First-principles data

Sc6SnSe5 in C2/m, neutral Se vacancy (site 1 of 3), 36-atom cell by r²SCAN+D3(BJ) -> mean density of states in a window of roughly ±0.4 eV centred on E_F 0.534 states/eV per atom
Y₅PdCu₄ in P4/mmm, neutral point defect Pd_{Cu} (site 2 of 2), 40 atoms per supercell by r2SCAN meta-GGA -> mean density of states in a window of roughly ±0.4 eV centred on E_F 0.637 states/eV per atom
γ′-Ni3Al in Pm-3m, Pb substituting for Ni, 16.7% Pb by DFT (PBEsol) -> mean density of states in a window of roughly ±0.4 eV centred on E_F 0.585 states/eV per atom, net μ_spin per cell 0.000 μ_B, maximum site-projected spin moment 0.000 μ_B
Zr₃Zn₄Se in I4/mcm, point defect N_{Se}, site fraction 1/4 by DFT (PBEsol) -> mean density of states in a window of roughly ±0.4 eV centred on E_F 0.475 states/eV per atom